compound	symmetry	functional	remark	result
CuP<sub>2</sub>Sm	#139	r2SCAN + spin-orbit coupling	The undoped crystal's own electrons and holes change the coefficient by 10 μV/K or more up to 10²¹ per cm³ at 300 K, up to 10²¹ at 600 K and up to 10²¹ at 900 K, and the second set's often at heavier doping and lower temperature too. Those values, of which some even have their sign reversed, hang on the overlap, and on giving electrons and holes the same relaxation time. r2SCAN can close a real gap. In the DFT code and without spin-orbit coupling, HSE06 gives these bands no gap	intrinsic conductivity per unit relaxation time (σ/τ) at T = 300 K 520 ×10¹⁸ per Ω m s; intrinsic conductivity per unit relaxation time (σ/τ) at T = 600 K 510 ×10¹⁸ per Ω m s; intrinsic conductivity per unit relaxation time (σ/τ) at T = 900 K 490 ×10¹⁸ per Ω m s
KPr(SeO4)2	P21/c	r²SCAN	-	K-projected mean phonon frequency 119 cm^-1; Pr-projected mean phonon frequency 136 cm^-1; Se-projected mean phonon frequency 338 cm^-1; O-projected mean phonon frequency 442 cm^-1